We ran r2SCAN with HSE06 band edges on interstitial H in MgZrN2 [R-3m] (in the growth that favours it most) and found that its formation energy (EF = Eg/2) is 0.61 eV. We ran r2SCAN+rVV10 with HSE06 band edges on the Sr_Ag defect in Ag2MgSiTe4 [I-42m] (in the growth limit that most favours this defect) (remark: further charges may be stable) and found that its formation energy (EF = Eg/2) is 1.84 eV.